Relaxed structures from a DFT study of an ordered monolayer of the thiol C6H6S (R-SH → RS* + ½ H2, R = phenyl) on bare NiAl(110)

They can include metastable forms, forms that only their symmetry keeps from distorting, and reference structures, such as a clean host or a free molecule. Many lattices were held, and may come from another functional. Learned potentials proposed many of the starting structures, and made any amorphous part.

A slab (16 Al, 12 C, 10 H, 16 Ni and 2 S atoms), relaxed in rev-vdW-DF2 with the first 16 atoms held:
56
Lattice="5.7149 0 0 0 8.0821 0 0 0 30" pbc="T T F"
Al 1.429 0 1
Al 4.286 0 1
Ni 0 2.021 1
Ni 2.857 2.021 1
Al 1.429 4.041 1
Al 4.286 4.041 1
Ni 0 6.062 1
Ni 2.857 6.062 1
Ni 0 0 3.021
Ni 2.857 0 3.021
Al 1.429 2.021 3.021
Al 4.286 2.021 3.021
Ni 0 4.041 3.021
Ni 2.857 4.041 3.021
Al 1.429 6.062 3.021
Al 4.286 6.062 3.021
Ni 0.018 1.979 5.062
Ni 2.838 1.976 5.063
Al 1.429 4.004 5.066
Al 4.288 3.995 5.053
Ni 2.877 6.017 5.063
Ni 5.697 6.02 5.062
Al 1.427 8.036 5.053
Al 4.286 8.045 5.066
Al 4.284 1.994 7.044
Al 1.43 6.036 7.044
Al 1.427 1.955 7.14
Ni 2.93 4.011 7.084
Ni 5.649 3.997 7.094
Al 4.288 5.996 7.14
Ni 0.066 8.039 7.094
Ni 2.784 8.051 7.084
S 1.44 3.808 8.77
S 4.276 7.849 8.77
H 5.222 2.048 10.099
H 0.5 6.093 10.093
C 1.469 2.932 10.339
C 4.252 6.972 10.339
C 0.369 2.177 10.76
H 3.42 3.727 10.844
C 5.355 6.219 10.756
H 2.301 7.764 10.849
C 2.574 3.12 11.179
C 3.148 7.158 11.181
C 0.38 1.597 12.03
C 5.347 5.638 12.026
H 0.487 5.035 12.344
H 5.242 0.992 12.35
C 2.566 2.547 12.452
C 3.161 6.585 12.454
C 1.473 1.787 12.881
C 4.256 5.826 12.88
H 3.424 2.701 13.111
H 2.304 6.737 13.116
H 1.476 1.339 13.878
H 4.257 5.378 13.876

A slab (16 Al, 12 C, 10 H, 16 Ni and 2 S atoms), relaxed in rev-vdW-DF2 with the first 16 atoms held:
56
Lattice="-5.7149 4.0411 0 -5.7149 -4.0411 0 0 0 30" pbc="T T F"
Ni -5.715 -2.02 1
Ni -2.857 -2.02 1
Al -10.001 0 1
Al -7.144 0 1
Al -4.286 0 1
Al -1.429 0 1
Ni -5.715 2.021 1
Ni -2.857 2.021 1
Al -7.144 -2.021 3.021
Al -4.286 -2.021 3.021
Ni -8.572 0 3.021
Ni -5.715 0 3.021
Ni -2.857 0 3.021
Ni 0 0 3.021
Al -7.144 2.021 3.021
Al -4.286 2.021 3.021
Ni -8.562 -1.963 5.063
Ni -5.724 -1.963 5.064
Ni -2.846 -1.962 5.063
Al -10.001 0.054 5.054
Al -7.143 0.061 5.062
Al -4.287 0.054 5.054
Al -1.428 0.061 5.062
Ni -5.724 2.078 5.064
Al -4.286 -1.952 7.111
Al -7.143 -1.943 7.062
Ni -11.358 0.049 7.071
Ni -8.649 0.042 7.067
Ni -5.643 0.047 7.072
Ni -2.937 0.044 7.067
Al -7.143 2.099 7.063
Al -4.286 2.09 7.112
S -7.136 0.412 8.743
S -1.421 0.407 8.742
H -5.097 -1.993 10.056
H -5.107 2.058 10.064
C -7.074 -2.829 10.348
C -7.079 1.21 10.353
C -5.932 -2.129 10.752
C -5.941 1.914 10.76
H -9.031 0.456 10.894
H -3.315 0.471 10.892
C -8.157 1.025 11.224
C -2.438 1.036 11.22
C -5.876 -1.6 12.042
C -5.888 2.439 12.051
H -4.993 -1.034 12.352
H -5.008 3.009 12.364
C -8.087 1.546 12.517
C -2.364 1.562 12.511
C -6.944 -1.778 12.926
C -6.955 2.252 12.935
H -8.923 1.39 13.204
H -3.201 1.413 13.199
H -6.895 -1.359 13.933
H -6.908 2.667 13.944

A slab (16 Al, 12 C, 10 H, 16 Ni and 2 S atoms), relaxed in rev-vdW-DF2 with the first 16 atoms held:
56
Lattice="-8.5724 4.0411 0 -2.8575 -4.0411 0 0 0 30" pbc="T T F"
Ni -5.715 -2.02 1
Ni -2.857 -2.02 1
Al -10.001 0 1
Al -7.144 0 1
Al -4.286 0 1
Al -1.429 0 1
Ni -8.572 2.021 1
Ni -5.715 2.021 1
Al -4.286 -2.021 3.021
Al -1.429 -2.021 3.021
Ni -8.572 0 3.021
Ni -5.715 0 3.021
Ni -2.857 0 3.021
Ni 0 0 3.021
Al -7.144 2.021 3.021
Al -4.286 2.021 3.021
Ni -2.837 -2.06 5.036
Al -10.016 -0.07 5.026
Al -4.264 -0.038 5.047
Ni -5.714 -2.05 5.07
Al -7.143 -0.044 5.077
Al -1.436 -0.04 5.051
Ni -8.625 1.948 5.095
Ni -5.697 1.969 5.072
Al -7.169 1.949 7.049
Ni -8.548 3.971 7.002
Al -4.249 -2.038 7.056
Ni -8.716 -0.085 7.067
Ni -5.569 -0.023 7.066
Ni -2.845 0.004 7.087
Al -4.253 1.971 7.128
Al -10.04 1.907 7.174
S -7.175 -0.186 8.681
S -1.53 -0.486 8.877
H -10.281 0.809 9.982
H -6.583 2.661 10.053
C -7.367 -0.828 10.347
C -2.099 -1.156 10.447
C -2.029 -2.521 10.747
C -8.61 -1.316 10.765
H -5.316 -0.384 10.888
C -6.286 -0.753 11.233
H -2.566 0.828 11.17
C -2.519 -0.235 11.415
C -2.377 -2.958 12.027
C -5.919 2.334 12.094
H -10.908 0.018 12.261
H -6.885 1.941 12.423
C -6.472 -1.139 12.561
C -2.849 -0.683 12.694
C -2.775 -2.044 13.005
C -7.715 -1.606 12.997
H -5.63 -1.074 13.255
H -3.159 0.043 13.45
H -3.034 -2.396 14.007
H -4.998 2.14 14.04

A slab (20 Al, 12 C, 10 H, 20 Ni and 2 S atoms), relaxed in rev-vdW-DF2 with the first 20 atoms held:
64
Lattice="-8.5724 8.0821 0 -2.8575 -4.0411 0 0 0 30" pbc="T T F"
Ni -2.857 -2.02 1
Al -4.286 0 1
Al -1.429 0 1
Ni -8.572 2.021 1
Ni -5.715 2.021 1
Ni -2.858 2.021 1
Al -10.001 4.041 1
Al -7.144 4.041 1
Al -4.286 4.041 1
Ni -8.572 6.062 1
Al -4.286 -2.021 3.021
Al -1.429 -2.021 3.021
Ni -5.715 0 3.021
Ni -2.857 0 3.021
Ni 0 0 3.021
Al -7.144 2.021 3.021
Al -4.286 2.021 3.021
Ni -8.572 4.041 3.021
Ni -5.715 4.041 3.021
Al -7.144 6.062 3.021
Ni -8.569 1.966 5.032
Ni -8.582 6.025 5.05
Ni -2.839 -2.072 5.089
Al -4.284 -0.054 5.088
Al -1.435 -0.038 5.073
Ni -5.699 1.956 5.076
Ni -2.882 1.982 5.051
Al -10.007 3.988 5.056
Al -7.131 4.006 5.054
Al -4.289 3.993 5.072
Ni -8.576 3.993 6.988
Al -4.306 -2.031 7.064
Ni -5.745 -0.053 7.131
Ni -2.849 -0.094 7.131
Al -7.174 2.043 7.076
Ni -5.734 3.981 7.101
Al -7.13 6.005 7.134
Ni -8.54 8.049 7.094
Al -4.285 1.894 7.153
Al -9.967 5.951 7.153
S -1.311 -0.277 8.881
S -4.341 3.904 8.862
H -7.368 6.67 9.798
C -4.387 2.609 10.115
C -9.508 6.5 10.075
H -5.1 -1.635 10.164
H -6.544 2.661 10.288
C -8.175 6.167 10.343
H -3.009 -1.889 10.603
C -3.188 2.092 10.616
C -5.614 2.246 10.687
C -1.973 -2.17 10.81
C -7.883 5.223 11.328
H -6.84 4.962 11.529
C -3.216 1.189 11.679
C -5.63 1.346 11.754
C -10.243 4.97 11.793
H -2.28 0.77 12.058
C -8.914 4.616 12.05
C -4.436 0.813 12.249
H -6.587 1.044 12.189
H -11.053 4.496 12.355
H -8.685 3.869 12.814
H -4.458 0.098 13.075

A slab (20 Al, 12 C, 10 H, 20 Ni and 2 S atoms), relaxed in rev-vdW-DF2 with the first 20 atoms held:
64
Lattice="-8.5724 8.0821 0 -2.8575 -4.0411 0 0 0 30" pbc="T T F"
Ni -2.857 -2.02 1
Al -4.286 0 1
Al -1.429 0 1
Ni -8.572 2.021 1
Ni -5.715 2.021 1
Ni -2.858 2.021 1
Al -10.001 4.041 1
Al -7.144 4.041 1
Al -4.286 4.041 1
Ni -8.572 6.062 1
Al -4.286 -2.021 3.021
Al -1.429 -2.021 3.021
Ni -5.715 0 3.021
Ni -2.857 0 3.021
Ni 0 0 3.021
Al -7.144 2.021 3.021
Al -4.286 2.021 3.021
Ni -8.572 4.041 3.021
Ni -5.715 4.041 3.021
Al -7.144 6.062 3.021
Al -1.485 -0.001 5.042
Ni -2.898 2.041 5.049
Ni -5.679 2.05 5.049
Al -7.101 4.077 5.032
Ni -2.883 -2.039 5.062
Al -4.296 0.007 5.064
Al -7.114 0.053 5.067
Ni -8.542 2.085 5.059
Al -9.998 4.063 5.097
Ni -8.574 6.088 5.112
Ni -0.202 -0.036 7.04
Ni -5.663 4.111 7.012
Al -4.352 -2.074 7.051
Al -1.506 -2.006 7.123
Ni -5.696 0.04 7.131
Ni -8.337 4.109 7.051
Al -7.059 6.11 7.136
Ni -2.946 0.006 7.15
Al -7.083 2.063 7.153
Al -4.293 2.127 7.153
S -10.007 4.112 8.562
S -4.345 0.111 8.94
H -6.574 1.707 9.934
C -4.427 1.497 10.095
C -10.146 4.097 10.347
H -2.28 -1.936 10.445
C -5.665 2.061 10.431
H -2.301 1.452 10.501
H -6.626 6.081 10.508
C -3.263 1.903 10.763
C -2.025 -2.838 11.011
C -9.821 2.931 11.049
C -5.733 3.054 11.409
C -3.342 2.893 11.743
H -6.704 3.494 11.659
C -4.572 3.476 12.064
H -5.288 -0.815 12.247
C -2.148 -2.867 12.401
C -9.951 2.919 12.439
H -4.62 4.262 12.822
H -2.496 -1.974 12.927
H -6.848 6.052 12.995
C -10.399 4.057 13.115
H -10.504 4.039 14.202

A slab (20 Al, 12 C, 10 H, 20 Ni and 2 S atoms), relaxed in rev-vdW-DF2 with the first 20 atoms held:
64
Lattice="2.8575 8.0821 0 -5.7149 4.0411 0 0 0 30" pbc="T T F"
Ni -2.857 2.021 1
Ni 0 2.021 1
Al -4.286 4.041 1
Al -1.429 4.041 1
Al 1.429 4.041 1
Ni -2.857 6.062 1
Ni 0 6.062 1
Al -1.429 8.082 1
Al 1.429 8.082 1
Ni -2.858 10.103 1
Ni 0 0 3.021
Al -1.429 2.021 3.021
Ni -2.857 4.041 3.021
Ni 0 4.041 3.021
Al -4.286 6.062 3.021
Al -1.429 6.062 3.021
Al 1.429 6.062 3.021
Ni -2.857 8.082 3.021
Ni 0 8.082 3.021
Al -1.429 10.103 3.021
Ni 0.001 2.008 4.986
Ni -0.004 6.04 5.044
Al -4.27 8.058 5.049
Al 1.417 8.054 5.02
Al -4.27 4.015 5.058
Al -1.45 4.001 5.059
Ni -2.849 6.024 5.093
Al -1.436 8.041 5.082
Ni -2.839 10.063 5.077
Ni -0.017 10.055 5.119
Ni 2.795 8.05 6.919
Ni 0.003 4.01 6.964
Al -1.376 1.999 7.131
Ni -2.847 4.037 7.117
Al -4.345 6.025 7.116
Al -1.406 5.973 7.128
Al 1.426 6.005 7.141
Ni -2.933 8.021 7.1
Ni 0.089 8.078 7.061
Al -1.448 10.093 7.171
S -1.349 7.791 8.763
S -3.845 3.4 9.077
H -0.902 3.204 9.489
H 1.026 6.601 9.972
C -1.133 6.642 10.139
C -2.807 2.516 10.247
C -1.411 2.56 10.214
C 0.152 6.254 10.533
H -3.251 6.576 10.547
C -2.258 6.255 10.874
C -0.669 1.82 11.142
H 0.423 1.837 11.091
H -1.694 9.845 11.281
C -0.601 9.865 11.252
C 0.303 5.457 11.669
H 1.305 5.146 11.978
C -2.092 5.466 12.013
C -1.314 1.072 12.125
C 0.146 9.151 12.188
C -0.814 5.065 12.413
H -2.969 5.15 12.584
H 2.126 8.572 12.844
H -0.368 8.564 12.954
H -0.692 4.435 13.296
